First-principles data

Formula & Theory & Remark & Result \\
\hline
AlₓGa₁₋ₓSb (x = 0.75)/InAs₁₋ₓSbₓ (x = 0.625) interface, coherently strained to (001)-oriented In₀.₃₁₂₅Al₀.₆₈₇₅Sb & HSE06+SOC & a layer has next to no gap & electron barrier from the first layer into the second -1.024 eV; hole barrier from the first layer into the second -0.167 eV; calculated first layer's gap 1.167 eV; calculated second layer's gap -0.024 eV \\
Hg0.125Cd0.875S0.9375Se0.0625/MgS0.5625Se0.1875Te0.25 on InP(001) & HSE06+SOC & - & electron barrier from the first layer into the second 1.554 eV; hole barrier from the first layer into the second -0.290 eV; calculated first layer's gap 1.786 eV; calculated second layer's gap 3.049 eV \\
SrHfO₃/LaAlₓY₁₋ₓO₃ (x = 0.5) interface, coherently strained to (001)-oriented LaAl₀.₅Y₀.₅O₃ & a dielectric-dependent hybrid+SOC & this method failed a lab check: barrier for electrons & electron barrier from the first layer into the second 0.747 eV \\
ZnS₁₋ₓTeₓ (x = 0.9375)/CdₓMg₁₋ₓSe (x = 0.125) interface, coherently strained to (001)-oriented ZnS₀.₀₆₂₅Te₀.₉₃₇₅ & HSE06+SOC & - & electron barrier from the first layer into the second -0.366 eV; hole barrier from the first layer into the second 1.500 eV; calculated first layer's gap 1.942 eV; calculated second layer's gap 3.076 eV \\
AlSb/InₓGa₁₋ₓSb (x = 0.3125) interface, coherently strained to (001)-oriented GaSb & HSE06+SOC & - & electron barrier from the first layer into the second -0.557 eV; hole barrier from the first layer into the second -0.548 eV; calculated first layer's gap 1.456 eV; calculated second layer's gap 0.351 eV \\
Ge/Cd0.4375Mg0.5625S0.9375Se0.0625 on Ge(110) & HSE06+SOC & this method failed a lab check: barrier for electrons & electron barrier from the first layer into the second -0.005 eV \\
NaₓAg₁₋ₓNbO₃ (x = 0.5)/NaTaO₃ interface, coherently strained to (001)-oriented SrTiO₃ & a dielectric-dependent hybrid+SOC & this method failed a lab check: barrier for electrons & electron barrier from the first layer into the second 0.937 eV \\
InₓAl₁₋ₓAs (x = 0.625)/AlAs₁₋ₓSbₓ (x = 0.1875) interface, coherently strained to (001)-oriented InP & HSE06+SOC & - & electron barrier from the first layer into the second 0.317 eV; hole barrier from the first layer into the second 0.026 eV; calculated first layer's gap 1.149 eV; calculated second layer's gap 1.491 eV \\
InₓGa₁₋ₓAs (x = 0.75)/InₓAl₁₋ₓAs (x = 0.5) interface, coherently strained to (001)-oriented InP & HSE06+SOC & - & electron barrier from the first layer into the second 0.643 eV; hole barrier from the first layer into the second 0.337 eV; calculated first layer's gap 0.448 eV; calculated second layer's gap 1.429 eV \\
GaSb/AlₓGa₁₋ₓSb (x = 0.4375) interface, coherently strained to (001)-oriented GaSb & HSE06+SOC & - & electron barrier from the first layer into the second 0.335 eV; hole barrier from the first layer into the second 0.195 eV; calculated first layer's gap 0.589 eV; calculated second layer's gap 1.120 eV \\
GaAs0.1875P0.3125Sb0.5/GaAs0.25P0.75 on GaAs(110) & HSE06+SOC & - & electron barrier from the first layer into the second 0.074 eV; hole barrier from the first layer into the second 0.718 eV; calculated first layer's gap 0.913 eV; calculated second layer's gap 1.704 eV \\
KTa0.5Nb0.5O3/K0.5Ag0.5NbO3 on SrTiO3(001) & a dielectric-dependent hybrid+SOC & this method failed a lab check: barrier for electrons & electron barrier from the first layer into the second -0.207 eV \\